Calculated properties

[ωB97M-V/SMD//B3LYP-D4] Hf–O bond cleavage by F⁻ in the hafnium silicate cluster model HfF3-OSi(OH)3 in aqueous solution, plus 3 explicit H2O, etchant conc. 1 M, route beginning with attachment of the incoming group to the metal (remark: this method missed its lab check; includes the metal's uptake of water; the metal may hold too few waters; forms with a further bridge, which can be much lower, were left out): ΔE(TS3, Hf–O cleavage) relative to isolated reactants = -151.1 kJ mol⁻¹